Simulation summary

Crystal & Space group & System & Method & Remark & Result \\
\hline
Ba2Al3InSe4Te4 & Pm & - & GGA-PBEsol & - & average electron effective mass 0.42 m_0 \\
Mo$_2$Ru$_4$AgAl & R$\bar{3}$m & -3.6% [0001] uniaxial strain, lateral dimensions fixed & GGA-PBEsol & without LO-TO splitting & top zone-centre optical mode 413 cm-1 \\
In$_2$GaSb$_2$As & P3m1 & - & GGA-PBEsol & - & C$_{44}$ 21.32 GPa; Poisson's ratio ν$_H$ in the Hill approximation 0.290; H$_V$ (empirical estimate) 3.601 GPa; polycrystalline P-wave velocity 3.789 km s⁻¹; polycrystalline shear wave velocity 2.061 km s⁻¹; elastic Debye temperature θ$_D$ 219.2 K \\
SrPd2Sn2 & C2/m & - & MACE-MPA-0 (machine-learned potential) & - & cell volume per atom 24.7 Å3/atom \\
CdIn2SiO6 & R3 & - & r2SCAN+D3(BJ) & - & calculated energy gap 2.03 eV \\
Ga$_4$NAs$_2$P & P3m1 & - & SCAN+rVV10 & - & ΔH$_f$ -0.21 eV per atom \\
Mg$_6$ZnAl & Pm$\bar{3}$ & - & GGA-PBEsol & - & lowest optical-branch frequency at the BZ center (negative for an imaginary mode) 77.85 cm-1; λ$_e$-ph 0.366; electron mean free path (EMFP) at room temperature 11.90 nm \\
MnSnBr$_6$ & R$\bar{3}$ & - & HISS & - & net magnetic moment μ 0.00 μB per atom \\
TiAgCu & I4mm & - & PBEsol+DMFT & - & long-time d-shell moment in the paramagnet (maximum over sites) 0.476 μ_B; maximum equal-time d-shell moment 1.728 μ_B; ratio of the quasiparticle effective mass to the band mass 1.564 \\
Rh2Cu3 & I4/mmm & at 8 GPa & r2SCAN+D3(BJ)-ATM & doubtful & net magnetic moment μ 0.32 μB per atom \\
RbVOBr2Cl2 & C2 & - & GGA-PBEsol & doubtful & a 12.23 Å; unit-cell parameter b 4.614 Å \\
Ag$_2$ZnSiS$_2$Se$_2$ & Fmm2 & - & r²SCAN & - & ΔH$_f$ -0.51 eV per atom \\